Simulation summary

compound	symmetry	system	theory	remark	result
Si₂Y₃	P4/mbm, #127	point defect Al_{Si}, dopant: Al, 12.5%	LDA	-	density of states within about 0.4 eV of the Fermi level 0.858 states/eV per atom
Sc3SnS2	C2/m	-	HSE12s	-	density of states within about 0.4 eV of the Fermi level 0.478 states/eV per atom
B₂La₃N₄	-	slab cut parallel to the (100) plane, thickness ≈ 7 Å, Y substituted for the outermost La	PBEsol	-	calculated band gap 0.0 eV
CoInS₃Ti	P2₁/m, #11	-	PBEsol+DMFT	-	largest lasting moment of a d shell in the paramagnet 1.143 μB; largest instantaneous moment of a d shell 1.705 μB
Zr4Rh4SbAs3	P-43m	-	PET-MAD-S 1.6 (machine-learned potential)	-	formation energy -1.1 eV per atom
ordered Ta₀.₆₂₅Nb₀.₃₇₅W	Cmm2, #35	-	SG4	-	formation energy -0.1 eV per atom
Al₃AsIn₃N₅	Cm, #8	-	mBEEF	-	density of states within about 0.4 eV of the Fermi level 0.074 states/eV per atom
RhSb₂Sr₆	P6̄2m, #189	-	PBEsol	-	elastic constant C33 54.35 GPa; elastic constant C44 14.63 GPa; Poisson's ratio (Hill average) 0.294; longitudinal speed of sound in a polycrystal 3.344 km/s; transverse speed of sound in a polycrystal 1.807 km/s; elastic Debye temperature 186.1 K
chromium antimony trisulfide	Pnma, #62	(001)-oriented surface, 18.8 Å thick film	LDA	doubtful: it includes the strain energy of another functional's geometry	surface energy 0.3 J/m²
I₇Ta₃Te	P6₃mc, #186	-	HSE06+D3(BJ)	-	calculated smallest direct gap 1.227 eV
CoNi₃Pt₂	P3m1, #156	-	r2SCAN	-	transverse speed of sound in a polycrystal 2.630 km/s; elastic Debye temperature 376.3 K
CaGeSr	P4/nmm, #129	-	PBEsol	-	hole mass (harmonic mean over directions) 0.282 m_e; shear modulus (Hill average) 19.62 GPa; Young's modulus (Hill average) 49.17 GPa; elastic constant C11 65.95 GPa; elastic constant C12 3.80 GPa
Cu₃K₂O₁₂Se₄	P1̄, #2	neutral point defect Vac_{Se} (site 1 of 2), supercell of 42 atoms	r2SCAN	-	net spin moment of the cell 6 μB; largest spin moment on one atom 0.708 μB
ordered Mg₀.₂₅Hg₀.₂₅Zn₀.₅Se	I4̄, #82	-	LDA	-	volume 24 Å³ per atom
silver(II) triflate	P1̄, #2	-	r2SCAN+rVV10	-	formation energy -1.4 eV per atom
C₄NbSi₃	Pm, #6	point defect N_{C} (site 1 of 8), 1 out of 16	PBEsol	-	substitution energy -1.9 eV